When the ligand transfer O* + COF2 → O-COF* + F*, which hands F to a top In atom (originally bonded to 5 O) on adsorbate-free In2O3(111) (bixbyite) (surface unit cell of 1.78 nm²) is calculated with r2SCAN+rVV10 (remark: the saddle covers only a later part of the step), the F-In separation at the saddle point (bond formed in the reaction) is 2.06 Å, the C-O separation at the saddle point (bond formed in the reaction) is 1.33 Å, the C-F separation at the saddle point (bond broken in the reaction) is 1.89 Å and the lower bound on the barrier's imaginary frequency along the reaction coordinate at the transition state is 93 cm-1.